Calculated properties

orthorhombic YAl3InN5 (Imm2), lattice fixed to that of YSc3InN5 by PBEsol → mean electron mass 0.12 electron masses
WMo3Te8 (Imm2), +3% shear strain between [001] and [010] by rev-vdW-DF2 (remark: doubtful: the k-points may have missed a band edge, or a crossing of bands) → mean electron mass 0.48 electron masses
tetragonal BaSrTi2O6 (P4/mmm), under uniaxial strain of +0.5% in the [001] direction by PBEsol → mean electron mass 0.56 electron masses
monoclinic YGaAlN3 (P21), under uniaxial strain of +0.8% in the [010] direction by PBE → mean electron mass 0.73 electron masses
trigonal ordered Cd0.5Zn0.5S (P3m1), biaxial ε_∥ = +4.5%, (0001) plane by PBEsol → mean electron mass 0.12 electron masses
monoclinic InGaB2N4 (Pm) by PBEsol → mean electron mass 0.26 electron masses
α-Si3N4 (P31c), -0.5% biaxial strain in the (0001) plane by PBEsol → mean electron mass 0.69 electron masses [experiment: Si3N4 (amorphous): electron mass = 0.5 m_e (film, approximate value)]
rhombohedral InGaZnO4 (R3m), under uniaxial strain of -1.5% in the [0001] direction by PBEsol → mean electron mass 0.19 electron masses [experiment: unstrained InGaZnO4 (amorphous): electron mass = 0.34 m_e]